DFT results

When the O_i-Mg_Si associate in 4H-silicon carbide (4H polytype, charge -2, C1 symmetry, local vibrational mode: the 2nd highest of 2 found about its light atoms, mostly of atoms other than the defect's O) is calculated with HSE06 at r2SCAN's lattice, the harmonic wavenumber is 1104 cm-1.